Relaxed structures from a DFT study of Sn(NMe2)4 adsorbed on bare hexagonal La2O3(0001)

They can include metastable forms and reference structures, such as a clean host or a free molecule. Learned potentials proposed many of the starting structures, and made any amorphous part.

A slab (C8H24La36N4O54Sn), relaxed in r2SCAN+rVV10 with the first 45 atoms held:
127
Lattice="11.7859 0 0 -5.893 10.2069 0 0 0 34" pbc="T T F"
O 1.963 1.134 5
O 5.891 1.134 5
O 9.82 1.134 5
O -0.001 4.536 5
O 3.927 4.536 5
O 7.856 4.536 5
O -1.966 7.938 5
O 1.963 7.938 5
O 5.891 7.938 5
La -0.001 2.267 5.603
La 3.928 2.267 5.603
La 7.856 2.267 5.603
La -1.965 5.67 5.603
La 1.963 5.67 5.603
La 5.892 5.67 5.603
La -3.93 9.072 5.603
La -0.001 9.072 5.603
La 3.928 9.072 5.603
O 3.926 0 7.106
O 7.855 0 7.106
O 11.784 0 7.106
O 1.962 3.402 7.106
O 5.891 3.402 7.106
O 9.819 3.402 7.106
O -0.002 6.805 7.106
O 3.926 6.805 7.106
O 7.855 6.805 7.106
La 1.96 1.131 8.585
La 5.888 1.131 8.585
La 9.817 1.131 8.585
La -0.005 4.533 8.585
La 3.924 4.533 8.585
La 7.853 4.533 8.585
La -1.969 7.936 8.585
La 1.96 7.936 8.585
La 5.888 7.936 8.585
O -0.004 2.265 9.241
O 3.924 2.265 9.241
O 7.853 2.265 9.241
O -1.968 5.668 9.241
O 1.96 5.668 9.241
O 5.889 5.668 9.241
O -3.933 9.07 9.241
O -0.004 9.07 9.241
O 3.924 9.07 9.241
O 1.932 1.141 11.025
O 5.893 1.103 11.025
O 9.834 1.15 11.036
O 0.007 4.489 11.032
O 7.808 4.546 11.029
O 3.948 4.552 11.022
O 1.938 7.94 11.035
O 5.897 7.913 11.03
O -1.936 7.969 11.032
La -0.002 2.255 11.705
La 3.922 2.266 11.702
La 7.841 2.268 11.677
La -1.969 5.668 11.667
La 1.965 5.654 11.676
La 5.878 5.673 11.699
La -3.927 9.079 11.677
La 0.006 9.077 11.701
La 3.926 9.069 11.664
O 7.953 0.044 13.149
O 9.673 3.497 13.133
O -0.013 6.637 13.137
O -3.786 6.878 13.139
O 3.862 0.116 13.218
O 5.812 3.288 13.217
O 2.094 3.397 13.207
O 3.84 6.861 13.154
O 5.882 10.085 13.151
La 9.736 1.092 14.624
La 7.907 4.513 14.64
La -0.009 4.592 14.632
La -2.014 7.904 14.636
La 2.029 7.886 14.625
La 5.897 8.019 14.634
La 1.919 1.142 14.727
La 5.889 1.094 14.722
La 3.963 4.561 14.717
O -0.094 2.272 14.965
O 5.945 5.74 15
O 0.035 8.996 14.988
O 7.847 2.265 15.321
O -1.965 5.67 15.346
O 1.963 5.664 15.325
O -3.931 9.073 15.336
O 3.921 9.069 15.349
O 3.922 2.265 15.57
H 6.527 3.486 17.089
H 1.491 3.89 17.074
H -2.178 9.589 17.083
H 0.034 2.896 17.309
H -0.593 8.815 17.291
N 5.326 0.705 17.436
N 1.848 1.827 17.412
N 4.586 4.284 17.384
H 6.464 5.235 17.398
C 1.069 3.05 17.642
H 4.403 6.351 17.646
C -1.238 9.626 17.649
H 1.364 10.121 17.597
Sn 3.92 2.283 17.699
C 6.024 4.268 17.673
H 7.152 1.64 17.941
H 0.249 0.614 18.031
H 2.917 5.45 17.956
C 6.639 0.689 18.077
C 4 5.424 18.083
H -4.065 10.034 18.089
C 1.311 0.771 18.268
H 1.039 3.343 18.699
H 6.234 4.082 18.737
H -1.481 9.424 18.701
H 6.614 0.456 19.149
H 4.245 5.444 19.154
H 1.376 1.014 19.338
N 3.971 2.375 19.799
H 2.756 4.099 19.896
H 4.973 0.561 20.148
C 3.05 3.244 20.501
C 4.257 1.224 20.624
H 2.124 2.727 20.816
H 3.359 0.629 20.873
H 3.515 3.635 21.42
H 4.697 1.543 21.582

A slab (C8H24La36N4O54Sn), relaxed in r2SCAN+rVV10 with the first 45 atoms held:
127
Lattice="11.7859 0 0 -5.893 10.2069 0 0 0 34" pbc="T T F"
O 1.963 1.134 5
O 5.891 1.134 5
O 9.82 1.134 5
O -0.001 4.536 5
O 3.927 4.536 5
O 7.856 4.536 5
O -1.966 7.938 5
O 1.963 7.938 5
O 5.891 7.938 5
La -0.001 2.267 5.603
La 3.928 2.267 5.603
La 7.856 2.267 5.603
La -1.965 5.67 5.603
La 1.963 5.67 5.603
La 5.892 5.67 5.603
La -3.93 9.072 5.603
La -0.001 9.072 5.603
La 3.928 9.072 5.603
O 3.926 0 7.106
O 7.855 0 7.106
O 11.784 0 7.106
O 1.962 3.402 7.106
O 5.891 3.402 7.106
O 9.819 3.402 7.106
O -0.002 6.805 7.106
O 3.926 6.805 7.106
O 7.855 6.805 7.106
La 1.96 1.131 8.585
La 5.888 1.131 8.585
La 9.817 1.131 8.585
La -0.005 4.533 8.585
La 3.924 4.533 8.585
La 7.853 4.533 8.585
La -1.969 7.936 8.585
La 1.96 7.936 8.585
La 5.888 7.936 8.585
O -0.004 2.265 9.241
O 3.924 2.265 9.241
O 7.853 2.265 9.241
O -1.968 5.668 9.241
O 1.96 5.668 9.241
O 5.889 5.668 9.241
O -3.933 9.07 9.241
O -0.004 9.07 9.241
O 3.924 9.07 9.241
O 1.914 1.143 11.029
O 5.9 1.087 11.032
O 9.84 1.15 11.022
O 0.004 4.509 11.029
O 7.831 4.537 11.034
O 3.956 4.566 11.032
O 1.931 7.945 11.026
O 5.892 7.908 11.026
O -1.953 7.954 11.037
La -0.015 2.271 11.699
La 3.922 2.264 11.668
La 7.858 2.251 11.676
La -1.967 5.666 11.663
La 1.965 5.676 11.676
La 5.899 5.674 11.7
La -3.945 9.073 11.677
La -0.002 9.059 11.705
La 3.922 9.071 11.702
O 3.777 0.095 13.132
O 5.88 3.235 13.137
O 2.105 3.475 13.139
O -3.835 6.846 13.15
O 9.734 3.458 13.155
O -0.011 6.68 13.15
O 3.862 6.919 13.219
O 5.811 10.094 13.219
O 2.095 10.202 13.207
La 2.012 1.109 14.642
La 5.883 1.19 14.632
La 3.877 4.502 14.636
La 7.921 4.483 14.626
La 0.003 4.615 14.636
La -2.053 7.895 14.623
La 9.856 1.157 14.72
La 1.917 7.945 14.723
La 5.886 7.896 14.723
O 0.051 2.337 15.006
O 5.927 5.591 14.991
O -0.097 9.076 14.958
O 3.927 2.267 15.346
O 7.855 2.261 15.325
O 1.961 5.671 15.335
O -3.941 9.066 15.322
O -1.973 5.667 15.352
O 3.919 9.066 15.569
H 0.629 0.069 17.085
H 7.385 0.493 17.066
H 3.696 6.181 17.08
H 5.28 5.402 17.291
H 0.029 9.713 17.296
N 10.477 0.873 17.387
H 0.574 1.817 17.401
N 5.312 7.499 17.437
N 1.837 8.636 17.408
C 4.636 6.215 17.648
H 7.242 6.706 17.601
C 1.063 9.862 17.633
C 0.13 0.851 17.673
H -1.481 2.941 17.657
Sn 3.911 9.081 17.698
H 8.815 2.046 17.964
H 0.232 7.424 18.016
H -4.65 8.43 17.954
C 9.898 2.014 18.091
H 1.81 6.638 18.091
C 6.622 7.479 18.082
C 1.292 7.582 18.262
H 0.341 0.661 18.736
H 4.39 6.013 18.699
H 1.03 10.158 18.69
H 10.141 2.027 19.162
H 6.594 7.24 19.153
H 1.346 7.828 19.332
N 3.958 9.171 19.799
H 8.636 0.689 19.893
H 4.956 7.354 20.154
C 3.032 10.039 20.498
C 4.238 8.019 20.625
H 2.105 9.522 20.805
H 3.337 7.426 20.869
H 9.385 0.221 21.42
H 4.672 8.338 21.585
